Calculated properties

r²SCAN run on C [Fd-3m], Si on C's site next to interstitial H, charge +1, C1 symmetry, local vibrational mode: the 2nd highest of 2 finished: harmonic vibrational frequency = 1683 cm^-1, ω_harm (96-site cell, 1 k-point) = 1742 cm^-1, ω_harm (defect H → D) = 1431 cm^-1
r2SCAN+rVV10 run on hydrogen-terminated Si(110) surface, reaction GeCl2(g) + H* → GeHCl2* (insertion in a surface bond) at a surface Si atom, 1.25 nm² supercell finished: transition-state interatomic distance of the Ge–Si bond made in the reaction = 2.43 angstrom, transition-state interatomic distance of the Ge–H bond made in the reaction = 1.69 angstrom, d(Si–H) at the TS (bond cleaved) = 2.12 angstrom, lower bound on ν_imag at the transition state = 421 cm^-1